DFT results

Sr2Pd (I4/mcm), (100) surface, 3.7 Å film
functional: DFT (PBEsol)
WF: 2.46 eV

Sr5MgIn4 (P4/mmm), (110) surface, 11.4 Å film
functional: HSE12s
WF: 2.90 eV

Sm2Ru2O7 (Fd-3m)
functional: rMS-RPBEl
D(E) averaged from about 0.4 eV below to about 0.4 eV above E_F: 0.995 states/eV per atom
spin polarization P close to the Fermi level: 25.63 %
highest spin moment of any atom: 5.055 Bohr magnetons

Pt3Ag2(10-11) (No. 166), 9.6 Å slab
functional: MVS
D(E) averaged from about 0.2 eV below to about 0.2 eV above E_F: 0.842 states/eV per atom

CdHg6SeTe6 (No. 44)
functional: r2SCAN meta-GGA
formation energy from the elements: -0.26 eV per atom

cubic perovskite SrFeO3 (No. 221), Mo_Sr, substitution level 1/7
functional: DFT (PBEsol)
remark: doubtful: the result may have an error that comes from the set-up or the analysis
average bond length at the dopant site (12 nearest neighbors): 2.396 angstrom

MnNi3(0001) (No. 194), 8.1 Å slab
functional: r2SCAN meta-GGA
surface energy per unit area: 2.10 J m-2

HfTi4C5 (No. 139), V_Ti (q = 0) (site 2 of 2), 50-atom supercell
functional: r2SCAN meta-GGA
remark: doubtful: the cell's symmetry or starting geometry may have kept it from a lower structure
D(E) averaged from about 0.4 eV below to about 0.4 eV above E_F: 0.211 states/eV per atom

ZnPS3 (No. 148)
functional: r2SCAN+D3(BJ)
formation energy from the elements: -0.60 eV per atom

Ga3BN2As2 (No. 8)
functional: HSE06 hybrid DFT
D(E) averaged from about 0.4 eV below to about 0.4 eV above E_F: 0.032 states/eV per atom

Zr3PdZn2 (No. 123)
functional: PET-OMat-S (machine-learned potential)
formation energy from the elements: -0.39 eV per atom

Fe2Ge (I4/mmm), (110) surface, 10.8 Å film
functional: DFT (PBEsol)
D(E) averaged from about 0.2 eV below to about 0.2 eV above E_F: 0.732 states/eV per atom
spin polarization P close to the Fermi level: -33.33 %
highest spin moment of any atom: 2.382 Bohr magnetons

hexagonal Laves phase Be2W, Be_W (q = 0), 36-atom supercell
functional: r2SCAN meta-GGA
mean outward displacement of first-shell atoms from the defect site: 0.012 angstrom
largest displacement magnitude among host-lattice atoms: 0.044 angstrom

NbNi2Al5 (C2/m)
functional: BEEF-vdW
D(E) averaged from about 0.4 eV below to about 0.4 eV above E_F: 0.337 states/eV per atom

Ti5NbAl2C4 (No. 156), V_C (q = 0) (site 4 of 4), supercell size: 48 atoms, reference: pure elements
functional: DFT (PBEsol)
defect formation enthalpy ΔH_f: 2.39 eV

Co2Al5 (P63/mmc), Ni substituting for Co (6-fold site), 1 in 8
functional: DFT-LDA
D(E) averaged from about 0.4 eV below to about 0.4 eV above E_F: 0.279 states/eV per atom

GaBP2 (Pmc21), Ge substituting for Ga, 1 in 8
functional: SCAN+rVV10
remark: doubtful: it includes the strain energy of another functional's geometry
ΔE_sub: 1.54 eV

Hf2CrN3 (I4/mmm), (001) surface, 13.1 Å film
functional: HSEsol
remark: doubtful: this k-mesh is coarse for a metal
WF: 1.87 eV

Fe2IrRh6(001) (No. 12), 12.9 Å slab
functional: DFT (PBEsol)
surface energy per unit area: 2.49 J m-2

BaPdAgZn, (11-20) slab, ≈9 Å thick, Ag → Cu substitution at the outermost Ag sites
functional: r2SCAN meta-GGA
WF: 2.98 eV

PtCuAl3(11-20) (No. 156), 6.3 Å slab
functional: AM05
D(E) averaged from about 0.2 eV below to about 0.2 eV above E_F: 0.327 states/eV per atom

LaZnRhGe2 (I-4m2), neutral Rh vacancy, 25-atom cell
functional: r2SCAN+SOC
D(E) averaged from about 0.4 eV below to about 0.4 eV above E_F: 0.403 states/eV per atom

calcite-type FeBO3 (No. 167)
functional: HSE06 hybrid DFT
calculated widest gap in the density of states around E_F: 3.535 eV
calculated energy gap between occupied and unoccupied states: 3.535 eV
highest spin moment of any atom: 4.250 Bohr magnetons
observed: ordered moment 4.7 μB (for Fe, 77 K)

PbFCl-type CeOCl (P4/nmm), (100) surface, 4.0 Å film
functional: MS0
CBM depth below vacuum: 3.03 eV